Calculated properties

Formula, Space group, Method, Minimum nearest-neighbour distance for Sr [Å]
SrHOCl, C2/m, HSE06, 2.474